Calculated properties

## YPd2B2C (I4/mmm)
r2SCAN meta-GGA results
heat of formation: -0.55 eV/atom

## MgCd<sub>4</sub>S<sub>5</sub> (magnesium cadmium sulfide) (No. 82)
r2SCAN+rVV10 results
heat of formation: -0.95 eV/atom